Calculated properties

Formula & Symmetry & System & Functional & Remark & Result \\
\hline
VWCr$_{2}$ & Cmme, No. 67 & - & DFT (r2SCAN) & - & maximum on-site magnetic moment 2.69 μB; net magnetization 0.00 T; absolute value of the spin polarization at E$_{F}$ 0.00 % \\
Hf2V5Ni3 & Pmma & - & DFT (r2SCAN) & - & total magnetic moment per atom 0.01 μB/atom \\
GeSeS & I4$_{1}$/acd, No. 142 & - & r2SCAN+rVV10 & - & average volume per atom 25.6 Å3/atom \\
Sr2MgOsO6 & I4/m & - & hybrid DFT (HSE06) & - & total magnetic moment per atom 0.00 μB/atom \\
YCoO$_{3}$ & Cc, No. 9 & - & DFT (r2SCAN) & the magnetic order is undecided & total magnetic moment per atom 0.00 μB/atom \\
Fe$_{3}$CoSi$_{4}$ & R3, No. 146 & - & DFT (r2SCAN) & - & modulus of rigidity 121 GPa; modulus of elasticity in tension 308 GPa \\
SrInAlO$_{4}$ & P1, No. 1 & - & DFT (r2SCAN) & - & mass density 4.57 g cm⁻³; formation energy ΔE$_{cp}$ relative to the most competing phases 108 meV atom⁻¹; cohesive energy 5.41 eV atom⁻¹ \\
AgHg$_{4}$SbTe$_{3}$ & P$\bar{4}$3m, No. 215 & - & r2SCAN+rVV10 & - & total magnetic moment per atom 0.00 μB/atom \\
TiNb$_{4}$Te$_{2}$S$_{6}$ & P6$_{3}$/mmc, No. 194 & - & DFT (r2SCAN) & - & total magnetic moment per atom 0.00 μB/atom \\
VMo$_{2}$Cr & P4/nmm, No. 129 & - & DFT (r2SCAN) & - & formation enthalpy -0.08 eV atom⁻¹ \\
CuSc$_{3}$O$_{6}$ & Ibca, No. 73 & - & DFT (r2SCAN) & - & formation enthalpy -2.98 eV atom⁻¹ \\
YThAu$_{2}$AlSn & P$\bar{4}$m2, No. 115 & - & HSEsol & - & total magnetic moment per atom 0.00 μB/atom \\
VSnAs2 & P3 & - & r2SCAN+rVV10 & - & formation enthalpy -0.31 eV atom⁻¹ \\
HfTe$_{2}$O$_{5}$F$_{2}$ & Cmme, No. 67 & - & HSE06+D3 & - & calculated E$_{g}$ (direct) 4.94 eV; mass density 5.81 g cm⁻³; formation energy ΔE$_{cp}$ relative to the most competing phases 93 meV atom⁻¹ \\
Sr$_{2}$Ge$_{2}$Si & P$\bar{1}$, No. 2 & - & DFT (r2SCAN) & - & calculated band gap E$_{g}$ 0.00 eV \\
Mn5GaSe8 & F-43m & - & r2SCAN with spin-orbit coupling in second variation & - & orbital moment m$_{L}$ of the most magnetic atom calculated with r²SCAN 0.010 μB \\
ZrNb$_{3}$Fe$_{8}$(0001) surface & P3m1, No. 156 & - & DFT (PBEsol) & - & surface formation energy 2.95 J m⁻² \\
Hg$_{6}$TiV$_{2}$S$_{6}$ & R$\bar{3}$, No. 148 & - & DFT (r2SCAN) & - & mass density 7.55 g cm⁻³; cohesive energy 3.00 eV atom⁻¹; N(E$_{F}$) 0.398 per eV per atom \\
CaY$_{2}$H$_{6}$ & Immm, No. 71 & - & hybrid DFT (HSE06) & - & calculated band gap E$_{g}$ 0.00 eV \\
BiCu$_{2}$InTe$_{4}$ & Pnma, No. 62 & - & r2SCAN+rVV10 & - & total magnetic moment per atom 0.00 μB/atom \\
CoB$_{2}$O$_{3}$F(NO$_{3}$) & R3, No. 146 & - & r2SCAN+U+rVV10 & - & average volume per atom 10.6 Å3/atom \\
V$_{4}$MnFe$_{3}$ & Im$\bar{3}$m, No. 229 & double counting: fixed, bands: r2scan, kelvin: 600 & r2SCAN+DMFT at 600 K with a fixed double counting & - & share of the density of states projected onto magnetic ions at the poorer gap edge in dynamical mean-field theory (0 if there is no gap or a wide band sets it) 0.00 % \\
ZrMn$_{6}$Ge$_{5}$Sb & P$\bar{6}$m2, No. 187 & - & DFT (r2SCAN) & the magnetic order is undecided & total magnetic moment per atom 0.00 μB/atom \\
Hf3WN6 & Ia-3 & - & r2SCANh & - & average volume per atom 12.2 Å3/atom \\